trigonal CdLiKS2 (P3m1, #156)
functional: PET-MAD-S 1.6 (machine-learned potential)
remark: without LO-TO splitting
highest-frequency Γ mode without LO–TO splitting: 325 cm^-1

MgAl2GeN4 (I-42m)
functional: GGA-PBEsol
remark: without LO-TO splitting
highest-frequency Γ mode without LO–TO splitting: 716 cm^-1

Hg3Se2Te (C222)
functional: GGA-PBEsol
remark: without LO-TO splitting
highest-frequency Γ mode without LO–TO splitting: 166 cm^-1

AlB2-type Zn2Sc, -3% biaxial strain in the (0001) plane, other dimensions held
functional: LDA
remark: without LO-TO splitting
highest-frequency Γ mode without LO–TO splitting: 294 cm^-1

MoPt2-type Pt2V, -1% biaxial strain in the (001) plane
functional: r²SCAN
remark: without LO-TO splitting
highest-frequency Γ mode without LO–TO splitting: 243 cm^-1

rhombohedral AlB3As4 (R3m, #160), at 8 GPa
functional: r²SCAN
remark: without LO-TO splitting
highest-frequency Γ mode without LO–TO splitting: 725 cm^-1

Hg4Be3Se2Te5 (R3m)
functional: PET-OMat-S (machine-learned potential)
remark: without LO-TO splitting
highest-frequency Γ mode without LO–TO splitting: 506 cm^-1

trigonal Sn2Ti3S5Se5 (P3m1, #156), at 4 GPa
functional: rVV10
remark: without LO-TO splitting
highest-frequency Γ mode without LO–TO splitting: 343 cm^-1